Calculated properties

* amorphous InGaZnO4, Zn atom (bonded to 5 O; to 4 O without the defect; 3.18 Å from the defect) at interstitial H (charge +1; as a hydroxyl; nearest metals Zn at 2.2 Å, In at 2.6 Å, Ga at 2.7 Å, In at 2.8 Å and Ga at 2.9 Å): LAK on r2SCAN geometries (remark: such values missed their lab check; a learned potential made the glass) electric quadrupole interaction constant C_Q(⁶⁷Zn) -29.5 MHz